Computed values

Calculations on rubidium hexafluorotantalate(V) (Fm-3m) with PBEsol yield a formation enthalpy of -3.28 eV atom⁻¹.
With PBEsol, we obtain for Sr4Al6O12Te (I-43m) a lowest Γ-point phonon frequency excluding acoustic modes (imaginary reported as negative) of 51.93 cm⁻¹.
With LDA, we obtain for Ga2Al4P3Sb3 (P-4m2) a formation enthalpy of -0.30 eV atom⁻¹.
With PBEsol, we obtain for K6O2S (P-31m) (at 1.5 GPa) a lowest Γ-point phonon frequency excluding acoustic modes (imaginary reported as negative) of -25.84 cm⁻¹.
Calculations on Rb3Sc3TeSe5 (Cm) with r²SCAN+D3(BJ)-ATM (remark: doubtful) yield a me* of 0.67 m_0.
Calculations on K2LiScI2Br4 (I4/m) (-0.75% biaxial strain in the (110) plane) with r²SCAN+rVV10 yield a volume per atom of 30.9 Å³/atom.
Calculations on Tl2SiSe3 (P-1) (-1.6% biaxial strain in the (001) plane) with SevenNet-0 (machine-learned potential) yield a lowest Γ-point phonon frequency excluding acoustic modes (imaginary reported as negative) of 15.22 cm⁻¹.
Calculations on MgV2Rh3 (P4/mmm) (on the lattice of MgTi2Rh3) with r²SCAN yield an avg. NN distance rNN of 2.635 angstrom and an average nearest-neighbor distance at the 8-coordinate V site of 2.624 angstrom.
With PBEsol, we obtain for GaBNSb (P3m1) (+3.6% biaxial strain in the (0001) plane) (remark: doubtful) a ħω_p,c of 1.807 eV and a c-axis resistivity–mean free path product of 78.20 10⁻¹⁶ Ω m².
With HSE06, we obtain for Rb2Cs2OBr2 (I4/mmm) (remark: doubtful: two programs disagree under PBEsol) a lattice parameter c of 17.38 angstrom.
With rSCAN, we obtain for Li2SrCaBi2 (P-3m1) a calculated E_gap of 0.65 eV.
Calculations on zinc-blende AlP (F-43m) (+3% biaxial strain in the (111) plane, other dimensions held) with r²SCAN (remark: without LO-TO splitting) yield a highest Γ-point phonon frequency of 418 cm⁻¹. Experimentally, unstrained AlP (zincblende, F-43m) has a zone-centre TO phonon of 54.62 meV, or 440.5 cm⁻¹ (300 K).